Calculated properties

Si on Ga's site near the interface of Si3N4 on the polar faces of GaN, 4.0 Å into the GaN from interface 2, the N face, (000-1), of GaN against Si3N4, at a site bonded to 4 N by HSE06 (remark: one site in one model; shallow levels aren't counted) => stable charge across the gap of GaN 1 e